Relaxed structures from a DFT study of interstitial C near the interface of nitrided SiO2 on 4H-SiC(11-20)

They can include metastable forms and reference structures, such as a clean host or a free molecule. Learned potentials proposed many of the starting structures, and made any amorphous part.

A periodic cell (C69H4N12O60Si107, charge -1, net moment 1 μB), relaxed in r2SCAN:
252
Lattice="10.6618 0 0 0 10.0772 0 0.2082 1.0451 27.3764" pbc="T T T"
Si 2.633 0.155 0.594
C 2.723 2.119 0.584
Si 0.949 2.872 0.641
Si 8.017 0.39 0.731
Si 9.952 5.377 0.659
Si 6.205 7.799 0.709
C 6.303 9.675 0.705
Si 6.269 2.845 0.791
Si 4.59 5.277 0.783
Si 0.937 7.83 0.776
N 7.852 2.141 0.921
N 0.878 4.634 0.86
N 6.213 4.597 0.908
N 4.628 7.028 0.915
N 10.01 7.127 0.903
N 1.004 9.593 0.86
C 0.041 2.122 2.143
C 8.937 4.663 2.12
C 3.618 9.652 2.131
Si 0.075 0.233 2.174
Si 5.375 0.255 2.2
Si 3.581 2.736 2.211
Si 8.913 2.772 2.179
C 3.583 4.636 2.228
Si 1.819 5.267 2.206
Si 7.168 5.279 2.201
C 1.875 7.148 2.23
C 7.206 7.166 2.162
Si 3.647 7.747 2.21
Si 8.981 7.792 2.182
C 8.962 9.694 2.166
C 5.348 2.139 2.256
Si 2.719 0.216 3.713
Si 8.07 0.246 3.738
C 2.693 2.115 3.738
Si 0.918 2.749 3.727
Si 9.822 5.281 3.723
Si 6.3 7.796 3.736
C 0.938 9.685 3.747
C 6.286 9.689 3.734
C 8.064 2.15 3.757
Si 6.271 2.764 3.768
C 0.935 4.642 3.754
C 6.286 4.659 3.765
Si 4.495 5.273 3.766
C 4.518 7.173 3.771
C 9.832 7.182 3.754
Si 0.959 7.792 3.759
Si 0.06 0.241 5.286
Si 5.394 0.241 5.275
C 0.049 2.135 5.282
C 5.38 2.136 5.296
Si 3.599 2.752 5.281
Si 8.938 2.764 5.293
C 3.604 4.643 5.296
C 8.94 4.653 5.276
Si 1.826 5.275 5.288
Si 7.165 5.285 5.293
C 1.842 7.172 5.294
C 7.176 7.179 5.281
Si 3.621 7.799 5.293
Si 8.95 7.802 5.287
C 3.614 9.687 5.269
C 8.945 9.691 5.283
C 2.715 2.139 6.827
C 8.047 2.143 6.833
Si 0.939 2.762 6.821
Si 6.269 2.767 6.828
C 0.942 4.651 6.828
C 6.275 4.656 6.832
Si 4.496 5.282 6.829
Si 9.83 5.286 6.818
C 4.505 7.179 6.832
C 9.837 7.18 6.824
Si 0.951 7.803 6.825
Si 6.281 7.805 6.816
C 0.947 9.691 6.831
C 6.277 9.693 6.816
Si 2.723 10.322 6.818
Si 8.055 10.325 6.821
C 7.172 7.185 8.35
C 5.38 2.147 8.36
C 10.713 2.143 8.362
Si 3.603 2.768 8.369
Si 8.936 2.768 8.371
C 3.607 4.657 8.366
C 8.939 4.657 8.36
Si 1.83 5.287 8.363
Si 7.165 5.291 8.364
C 1.841 7.182 8.357
Si 3.616 7.808 8.366
Si 8.948 7.807 8.358
C 3.61 9.698 8.362
C 8.945 9.696 8.361
Si 5.388 10.329 8.352
Si 10.721 10.326 8.374
C 2.711 2.148 9.916
C 8.042 2.149 9.912
Si 0.932 2.767 9.905
Si 6.265 2.776 9.895
C 0.939 4.656 9.899
C 6.274 4.665 9.902
Si 4.499 5.294 9.9
Si 9.824 5.288 9.902
C 4.511 7.191 9.903
C 9.841 7.184 9.89
Si 0.957 7.808 9.894
Si 6.288 7.814 9.886
C 0.948 9.697 9.925
C 6.279 9.702 9.882
Si 2.724 10.329 9.912
Si 8.057 10.332 9.902
C 10.704 2.146 11.44
C 5.381 2.165 11.425
C 3.619 4.673 11.435
C 8.924 4.658 11.446
Si 1.833 5.285 11.432
Si 7.151 5.303 11.443
C 1.851 7.193 11.416
C 7.181 7.199 11.415
Si 3.632 7.816 11.446
Si 8.968 7.817 11.427
C 8.942 9.709 11.441
Si 5.399 10.34 11.416
Si 3.591 2.781 11.461
Si 8.919 2.763 11.465
C 3.612 9.713 11.457
Si 10.72 10.326 11.48
C 8.016 2.147 13.04
C 2.666 2.165 13.041
Si 0.89 2.746 13.009
Si 6.249 2.792 12.984
C 0.931 4.648 12.975
C 6.264 4.682 13.023
Si 4.48 5.309 12.999
Si 9.843 5.304 12.961
C 4.555 7.191 13.002
C 9.891 7.192 12.956
Si 0.998 7.81 12.977
Si 6.321 7.818 12.974
C 6.294 9.712 12.951
Si 8.07 10.319 13.012
Si 2.708 10.357 13.012
C 0.953 9.7 13.082
N 2.02 7.128 14.239
N 10.568 2.039 14.311
N 5.221 2.165 14.256
N 3.488 4.647 14.309
N 7.326 7.164 14.27
N 9.013 9.602 14.342
Si 1.878 5.392 14.418
Si 8.939 7.842 14.438
Si 5.356 10.479 14.379
Si 8.988 2.795 14.538
Si 3.639 2.895 14.48
C 8.994 4.694 14.54
Si 7.24 5.406 14.477
Si 3.601 7.839 14.472
C 3.658 9.706 14.486
Si 10.596 10.367 14.569
H 3.147 10.053 15.395
O 6.385 10.165 15.571
O 0.908 5.175 15.726
O 9.646 7.134 15.742
H 8.41 2.295 15.802
O 6.475 4.976 15.83
Si 9.967 5.519 15.928
O 4.242 7.319 15.864
O 3.137 2.541 15.999
O 0.426 9.992 16.087
O 4.166 4.686 17.108
Si 6.427 10.043 17.158
Si 5.737 5.072 17.254
Si 3.342 3.335 17.429
O 9.487 5.052 17.391
Si 4.627 7.627 17.407
O 5.158 9.143 17.571
O 7.806 9.364 17.581
Si 0.538 10.123 17.725
O 6.435 1.437 17.775
O 5.801 6.585 17.803
O 0.338 1.588 18.131
O 1.927 3.619 18.098
O 2.017 9.651 18.185
O 6.407 4.016 18.266
O 3.336 7.438 18.345
O 4.233 2.498 18.497
O 10.112 9.255 18.57
Si 5.836 2.576 18.728
Si 9.868 5.151 18.977
Si 8.554 9.322 19.015
Si 0.953 2.765 19.07
O 0.29 6.341 19.131
Si 2.729 8.64 19.249
O 10.37 3.698 19.475
O 7.896 8.064 19.783
O 8.595 5.546 19.911
O 8.26 10.625 19.943
O 4.012 9.287 19.996
O 6.293 2.328 20.238
O 1.765 2.097 20.293
O 1.674 8.173 20.356
Si 0.648 6.941 20.642
Si 8.441 6.916 20.785
Si 7.188 1.195 20.977
O 2.088 4.855 20.985
O 9.88 7.496 21.257
Si 4.556 9.743 21.44
O 6.138 10.124 21.449
C 1.215 5.564 21.647
O 3.705 0.976 21.793
Si 2.326 1.806 21.768
O 7.45 6.646 22.034
O 8.002 1.913 22.174
O 1.152 0.945 22.506
O 4.309 8.553 22.511
O 9.664 4.007 22.713
O 2.691 3.031 22.751
O 6.982 4.204 22.926
Si 8.289 3.24 23.073
Si 0.242 5.052 23.116
Si 6.843 5.781 23.275
O 5.306 6.282 23.566
Si 4.934 7.857 23.822
O 10.216 6.296 23.922
O 6.384 8.506 24.07
Si 0.993 10.801 24.093
Si 2.281 3.305 24.273
O 1.137 4.415 24.339
O 10.095 10.707 24.44
O 1.857 9.521 24.544
O 8.475 2.752 24.622
O 7.709 5.953 24.65
O 1.638 1.962 24.919
O 8.902 8.212 25.021
O 3.584 3.694 25.138
Si 9.142 6.609 25.055
O 4.002 8.207 25.121
O 7.546 10.466 25.075
Si 8.861 1.308 25.21
Si 7.444 8.872 25.201
Si 2.839 9.141 25.763
Si 4.043 3.977 26.64
O 9.564 6.11 26.555
O 6.935 8.345 26.643
O 3.388 10.459 26.62
O 9.177 1.301 26.797
O 5.597 3.46 26.849
H 0.409 3.599 26.792
O 1.904 8.337 26.819
O 4.114 5.607 26.858
H 5.979 11.066 27.187

A periodic cell (C69H4N12O60Si107), relaxed in r2SCAN:
252
Lattice="10.6618 0 0 0 10.0772 0 0.2082 1.0451 27.3764" pbc="T T T"
Si 2.616 0.152 0.583
C 2.692 2.123 0.572
Si 0.926 2.87 0.648
Si 7.997 0.377 0.736
Si 9.922 5.364 0.734
Si 6.208 7.777 0.706
C 6.292 9.654 0.688
Si 6.23 2.838 0.756
Si 4.577 5.282 0.79
Si 0.927 7.819 0.768
N 0.988 9.585 0.846
N 7.823 2.131 0.9
N 0.855 4.631 0.865
N 6.195 4.588 0.902
N 4.621 7.03 0.905
N 9.998 7.117 0.906
C 0.016 2.113 2.131
C 3.603 9.648 2.118
Si 0.061 0.223 2.168
Si 5.362 0.242 2.188
C 5.33 2.127 2.232
Si 3.566 2.731 2.203
Si 8.884 2.76 2.176
C 3.571 4.63 2.228
C 8.916 4.649 2.162
Si 1.809 5.263 2.21
Si 7.149 5.266 2.206
C 1.867 7.142 2.221
C 7.197 7.154 2.165
Si 3.638 7.745 2.204
Si 8.968 7.785 2.188
C 8.947 9.686 2.166
Si 2.708 0.211 3.706
Si 8.056 0.238 3.738
C 2.68 2.11 3.729
Si 0.904 2.744 3.722
Si 9.809 5.273 3.744
Si 6.288 7.789 3.734
C 0.927 9.679 3.738
C 6.273 9.681 3.724
C 8.046 2.139 3.752
Si 6.255 2.755 3.756
C 0.924 4.637 3.754
C 6.27 4.649 3.764
Si 4.482 5.266 3.766
C 4.507 7.168 3.765
C 9.823 7.175 3.755
Si 0.949 7.786 3.754
Si 0.051 0.236 5.28
Si 5.384 0.235 5.268
C 5.37 2.13 5.286
C 10.7 2.129 5.275
Si 3.589 2.747 5.275
Si 8.927 2.757 5.289
C 3.595 4.637 5.295
C 8.929 4.646 5.286
Si 1.818 5.269 5.288
Si 7.154 5.278 5.293
C 1.834 7.167 5.288
C 7.167 7.173 5.278
Si 3.612 7.794 5.288
Si 8.941 7.796 5.288
C 3.604 9.682 5.261
C 8.936 9.685 5.28
C 2.709 2.134 6.822
C 8.04 2.138 6.83
Si 0.933 2.758 6.815
Si 6.263 2.762 6.821
C 0.935 4.647 6.827
C 6.267 4.651 6.831
Si 4.49 5.278 6.827
Si 9.824 5.281 6.823
C 4.498 7.175 6.827
C 9.831 7.175 6.823
Si 0.945 7.798 6.821
Si 6.275 7.8 6.813
C 0.941 9.687 6.824
C 6.271 9.689 6.81
Si 2.716 10.318 6.812
Si 8.048 10.321 6.818
C 7.169 7.181 8.347
Si 5.385 10.326 8.347
C 5.377 2.143 8.356
C 10.71 2.139 8.357
Si 3.601 2.765 8.363
Si 8.933 2.764 8.367
C 3.604 4.654 8.364
C 8.936 4.653 8.365
Si 1.828 5.284 8.359
Si 7.161 5.288 8.362
C 1.837 7.179 8.352
Si 3.613 7.805 8.362
Si 8.945 7.804 8.355
C 3.607 9.694 8.356
C 8.941 9.693 8.357
Si 10.717 10.323 8.367
C 2.712 2.146 9.912
C 8.043 2.147 9.911
Si 0.932 2.765 9.897
Si 6.266 2.774 9.89
C 0.939 4.654 9.897
C 6.274 4.663 9.902
Si 4.5 5.292 9.896
Si 9.825 5.286 9.903
C 4.512 7.189 9.9
C 9.841 7.181 9.888
Si 0.957 7.805 9.888
Si 6.288 7.812 9.883
C 0.948 9.695 9.916
C 6.279 9.7 9.878
Si 2.724 10.327 9.905
Si 8.056 10.33 9.896
C 10.707 2.146 11.434
C 5.385 2.164 11.423
C 3.624 4.672 11.435
Si 1.838 5.285 11.426
Si 7.156 5.302 11.441
C 1.855 7.191 11.411
C 7.183 7.198 11.413
Si 3.636 7.814 11.444
Si 8.97 7.815 11.422
C 8.944 9.708 11.436
Si 5.401 10.339 11.409
Si 3.596 2.78 11.453
Si 8.923 2.763 11.461
C 8.928 4.657 11.454
C 3.615 9.711 11.452
Si 10.723 10.325 11.466
C 6.297 9.712 12.946
C 8.022 2.149 13.04
C 2.672 2.164 13.035
Si 0.897 2.748 12.997
Si 6.256 2.792 12.979
C 0.939 4.648 12.973
C 6.275 4.682 13.026
Si 4.49 5.309 12.995
Si 9.852 5.305 12.966
C 4.562 7.191 13.008
C 9.898 7.191 12.954
Si 1.005 7.809 12.969
Si 6.328 7.818 12.97
Si 8.072 10.32 13.001
Si 2.716 10.356 13.004
C 0.959 9.699 13.067
N 2.027 7.129 14.236
N 10.576 2.043 14.301
N 5.232 2.164 14.258
N 3.502 4.645 14.31
N 7.335 7.168 14.272
N 9.017 9.605 14.331
Si 1.896 5.392 14.406
Si 8.949 7.845 14.43
Si 5.366 10.478 14.374
Si 8.997 2.796 14.535
Si 3.649 2.892 14.463
Si 7.255 5.411 14.475
Si 3.605 7.841 14.472
C 3.666 9.708 14.485
Si 10.595 10.373 14.527
C 9.012 4.699 14.568
H 3.153 10.059 15.391
O 6.407 10.16 15.563
O 0.942 5.179 15.728
O 9.663 7.146 15.742
H 8.428 2.288 15.803
O 6.492 4.994 15.837
Si 10.009 5.54 15.939
O 4.221 7.332 15.89
O 3.149 2.537 15.99
O 0.426 10.004 16.048
O 4.189 4.689 17.124
Si 6.478 10.043 17.144
Si 5.759 5.083 17.255
Si 3.39 3.317 17.407
Si 4.653 7.648 17.412
O 9.644 5.147 17.47
O 5.203 9.158 17.578
O 7.838 9.33 17.59
Si 0.567 10.143 17.66
O 6.524 1.439 17.762
O 5.807 6.592 17.824
O 2.098 9.762 18.049
O 0.332 1.588 18.132
O 1.989 3.603 18.123
O 6.443 4.031 18.267
O 3.385 7.529 18.412
O 4.295 2.477 18.464
O 10.182 9.241 18.534
Si 5.897 2.573 18.701
Si 10.031 5.163 19.045
Si 8.624 9.324 18.999
Si 1.008 2.722 19.058
Si 2.814 8.84 19.173
O 0.551 6.262 19.316
O 10.486 3.696 19.535
O 8.047 8.069 19.835
O 8.325 10.63 19.922
O 8.777 5.576 19.983
O 4.047 9.504 19.962
O 6.345 2.324 20.218
O 1.864 2.116 20.291
O 1.684 8.487 20.267
Si 0.815 7.194 20.624
Si 8.58 6.934 20.849
Si 7.229 1.179 20.946
O 10.04 7.514 21.322
O 6.184 10.117 21.424
Si 4.597 9.801 21.45
Si 2.357 1.81 21.794
O 3.753 1.014 21.918
O 0.813 5.177 22.02
C 1.667 6.232 21.987
O 7.599 6.641 22.092
O 7.997 1.846 22.193
O 4.366 8.549 22.437
O 1.155 0.964 22.49
O 2.629 3.135 22.688
O 2.518 6.398 22.823
O 9.671 3.765 22.914
O 6.993 4.181 22.852
Si 8.197 3.134 23.143
Si 6.871 5.752 23.258
Si 0.241 4.653 23.487
O 5.326 6.241 23.481
Si 4.905 7.81 23.77
O 6.377 8.394 24.084
Si 0.951 10.842 24.082
Si 2.1 3.44 24.204
O 10.358 5.946 24.287
O 10.045 10.746 24.393
O 1.818 9.579 24.549
O 8.258 2.666 24.698
O 7.72 5.819 24.653
O 1.546 2.056 24.865
O 8.911 8.06 24.971
O 3.958 8.211 25.046
O 3.344 3.894 25.132
O 7.55 10.334 25.071
Si 8.799 1.243 25.233
Si 9.115 6.464 25.174
Si 7.455 8.747 25.201
Si 2.82 9.147 25.742
Si 3.96 4.028 26.62
O 3.369 10.467 26.594
O 9.412 6.041 26.701
O 6.975 8.268 26.664
O 9.16 1.255 26.8
O 5.52 3.494 26.805
H 0.401 3.627 26.771
O 1.889 8.337 26.797
O 4.075 5.649 26.861
H 5.966 11.046 27.17

A periodic cell (C69H4N12O60Si107), relaxed in r2SCAN:
252
Lattice="10.6618 0 0 0 10.0772 0 0.2082 1.0451 27.3764" pbc="T T T"
Si 2.649 0.2 0.6
C 2.741 2.164 0.585
Si 0.964 2.908 0.641
Si 8.025 0.431 0.738
Si 9.959 5.411 0.686
Si 6.219 7.846 0.711
Si 0.937 7.878 0.747
C 6.315 9.72 0.706
Si 6.289 2.886 0.811
Si 4.614 5.326 0.813
N 1.015 9.64 0.848
N 7.869 2.18 0.924
N 6.233 4.638 0.92
N 0.887 4.671 0.853
N 4.646 7.074 0.916
N 10.016 7.164 0.897
C 0.053 2.154 2.137
C 8.949 4.693 2.135
C 3.628 9.687 2.132
Si 0.086 0.266 2.171
Si 5.385 0.29 2.206
Si 3.595 2.772 2.221
Si 8.927 2.803 2.188
C 3.595 4.67 2.241
Si 1.831 5.3 2.204
Si 7.183 5.313 2.216
C 1.884 7.183 2.198
C 7.218 7.199 2.159
Si 3.658 7.783 2.209
Si 8.991 7.824 2.184
C 8.973 9.726 2.162
C 5.36 2.173 2.262
Si 2.727 0.24 3.714
Si 8.077 0.269 3.738
C 2.701 2.139 3.738
Si 0.928 2.774 3.727
Si 9.833 5.305 3.733
Si 0.967 7.815 3.745
Si 6.306 7.821 3.737
C 0.947 9.708 3.739
C 6.294 9.712 3.732
C 8.073 2.172 3.758
Si 6.281 2.789 3.776
C 0.945 4.668 3.75
C 6.294 4.683 3.772
Si 4.503 5.297 3.777
C 4.524 7.198 3.77
C 9.841 7.205 3.751
Si 0.066 0.255 5.281
Si 5.399 0.256 5.275
C 0.056 2.15 5.277
C 5.386 2.151 5.296
Si 3.605 2.767 5.284
Si 8.945 2.778 5.295
C 3.61 4.657 5.3
C 8.946 4.668 5.278
Si 1.833 5.29 5.288
Si 7.171 5.3 5.3
C 1.847 7.187 5.283
C 7.182 7.194 5.28
Si 3.626 7.814 5.293
Si 8.956 7.816 5.287
C 3.619 9.702 5.267
C 8.951 9.705 5.279
C 2.718 2.144 6.824
C 8.05 2.148 6.83
Si 0.943 2.768 6.819
Si 6.273 2.772 6.829
C 0.944 4.657 6.825
C 6.277 4.661 6.833
Si 4.499 5.288 6.833
Si 9.834 5.291 6.821
C 4.507 7.184 6.831
C 9.839 7.185 6.823
Si 0.953 7.808 6.819
Si 6.283 7.811 6.816
C 0.95 9.696 6.824
C 6.28 9.698 6.814
Si 2.724 10.328 6.815
Si 8.057 10.331 6.818
C 7.171 7.181 8.349
Si 5.387 10.326 8.348
C 5.379 2.143 8.357
C 10.713 2.138 8.357
Si 3.604 2.764 8.367
Si 8.936 2.764 8.369
C 3.606 4.653 8.366
C 8.939 4.653 8.36
Si 1.83 5.283 8.362
Si 7.164 5.288 8.365
C 1.84 7.178 8.351
Si 3.615 7.805 8.364
Si 8.947 7.803 8.356
C 3.61 9.694 8.357
C 8.944 9.692 8.356
Si 10.72 10.322 8.366
C 2.708 2.135 9.911
C 8.039 2.136 9.908
Si 0.929 2.754 9.902
Si 6.263 2.764 9.892
C 0.935 4.642 9.896
C 6.27 4.652 9.9
Si 4.495 5.281 9.9
Si 9.821 5.275 9.9
C 4.507 7.178 9.902
C 9.837 7.17 9.889
Si 0.953 7.794 9.887
Si 6.284 7.801 9.884
C 0.944 9.683 9.913
C 6.275 9.689 9.878
Si 2.719 10.316 9.904
Si 8.052 10.319 9.894
C 5.375 2.143 11.421
C 10.698 2.123 11.437
C 8.917 4.635 11.444
C 3.612 4.651 11.436
Si 1.826 5.26 11.429
Si 7.145 5.281 11.439
C 1.844 7.167 11.41
C 7.173 7.178 11.415
Si 3.624 7.794 11.443
Si 8.959 7.794 11.423
C 3.605 9.691 11.449
C 8.934 9.686 11.433
Si 5.391 10.319 11.407
Si 8.914 2.741 11.46
Si 3.586 2.76 11.454
Si 10.711 10.303 11.461
C 6.28 9.683 12.945
C 2.658 2.134 13.035
C 8.01 2.115 13.035
Si 0.881 2.707 13.01
Si 6.243 2.762 12.977
C 0.92 4.613 12.978
C 6.255 4.651 13.015
Si 4.47 5.279 12.998
Si 9.832 5.271 12.958
C 4.544 7.162 13.007
C 9.879 7.158 12.957
Si 0.986 7.775 12.964
Si 6.309 7.787 12.972
Si 2.695 10.326 12.995
Si 8.055 10.287 12.998
C 0.941 9.663 13.051
N 2.002 7.092 14.232
N 10.565 1.976 14.322
N 5.216 2.13 14.254
N 3.481 4.611 14.316
N 7.308 7.123 14.274
N 8.988 9.561 14.331
Si 1.869 5.357 14.412
Si 8.921 7.799 14.434
Si 5.333 10.443 14.363
Si 8.98 2.743 14.535
Si 3.633 2.857 14.466
C 8.979 4.649 14.543
Si 7.219 5.365 14.47
Si 3.576 7.809 14.465
C 3.636 9.673 14.474
Si 10.583 10.293 14.525
H 3.125 10.027 15.379
O 6.327 10.093 15.578
O 0.903 5.139 15.731
H 8.394 2.249 15.8
O 6.412 4.927 15.805
O 9.617 7.085 15.75
Si 9.959 5.475 15.911
O 4.178 7.29 15.883
O 3.134 2.479 15.99
O 0.434 9.744 15.997
O 4.095 4.633 17.147
Si 5.679 5.021 17.226
Si 6.36 9.985 17.159
Si 3.299 3.252 17.422
O 9.508 5 17.393
Si 4.59 7.573 17.415
O 5.094 9.095 17.615
O 7.731 9.291 17.585
Si 0.448 9.894 17.623
O 0.175 1.397 17.844
O 6.39 1.378 17.778
O 5.771 6.53 17.786
O 1.847 3.434 18.084
O 6.367 3.967 18.233
O 1.886 9.446 18.223
O 3.338 7.327 18.404
O 4.192 2.448 18.523
O 10.033 9.081 18.545
Si 5.805 2.534 18.712
Si 0.789 2.484 18.852
Si 9.835 4.943 18.974
Si 8.481 9.218 19.006
O 0.399 5.96 19.297
Si 2.668 8.497 19.29
O 10.264 3.434 19.397
O 7.835 7.949 19.77
O 8.583 5.416 19.896
O 1.528 1.614 20.012
O 3.885 9.263 20.035
O 8.224 10.515 19.96
O 6.298 2.312 20.217
O 1.704 7.897 20.446
Si 0.61 6.746 20.702
Si 8.384 6.795 20.75
Si 7.171 1.171 20.963
O 9.849 7.356 21.194
Si 2.256 1.739 21.429
O 2.808 3.328 21.384
O 6.066 10.148 21.444
Si 4.499 9.72 21.453
O 3.595 0.944 21.807
O 0.989 5.685 21.865
O 7.428 6.571 22.023
O 8.018 1.926 22.126
O 1.157 1.391 22.548
C 3.151 3.929 22.482
O 4.29 8.538 22.526
O 9.613 4.124 22.592
Si 8.289 3.257 23.027
O 6.95 4.179 22.958
Si 10.81 5.111 23.128
Si 6.818 5.762 23.306
O 5.314 6.312 23.611
Si 4.943 7.883 23.853
O 10.21 6.314 23.998
Si 1.13 0.937 24.116
O 1.187 4.413 24.126
O 6.384 8.569 24.059
Si 2.482 3.438 24.182
O 2.002 9.696 24.427
O 10.254 10.816 24.504
O 8.598 2.8 24.557
O 7.708 5.953 24.658
O 1.848 2.122 24.933
O 8.899 8.237 25.007
O 7.643 10.522 24.977
O 3.682 3.873 25.147
Si 9.107 6.638 25.111
O 4.005 8.245 25.135
Si 8.946 1.363 25.202
Si 7.459 8.942 25.18
Si 2.857 9.228 25.731
O 9.534 6.136 26.591
O 6.944 8.436 26.622
O 3.415 10.508 26.625
Si 4.078 4.048 26.677
O 1.84 8.444 26.724
O 9.179 1.354 26.793
H 0.437 3.64 26.778
O 5.624 3.51 26.864
O 4.133 5.675 26.89
H 5.984 11.111 27.191
